Calculated properties

hexagonal Tb3CuAl3Ge2 (P-62m, hexagonal) by r2SCAN meta-GGA -> imaginary dielectric function ε2 (interband only) at 3 eV 16, imaginary dielectric function ε2 (interband only) at 5 eV 7.7
triclinic La5GdN6 (P1, triclinic) by r2SCAN meta-GGA -> Gd 4f electron count per atom (filled states) 7.1, centre of gravity of the occupied Gd 4f states with respect to the top of the valence band -3.63 eV, N 2p electron count per atom (filled states) 4.0, centre of gravity of the occupied N 2p states with respect to the top of the valence band -1.41 eV
cubic RbC10 (Im-3, cubic) by r2SCAN meta-GGA -> conduction-band density-of-states effective mass 7.6 m_e, conduction-band effective DOS at 300 K 5.3e+20 cm⁻³, ΔE to next CB 0.00 eV, effective mass of a hole (m*h) 2.2 m_e, hole density-of-states effective mass 5.2 m_e, VB effective density of states at 300 K 2.9e+20 cm⁻³
monoclinic LaMgMnSnO6 (Pc, monoclinic) by HSE06 hybrid DFT -> largest sphere-integrated Mn moment magnitude 3.28 Bohr magnetons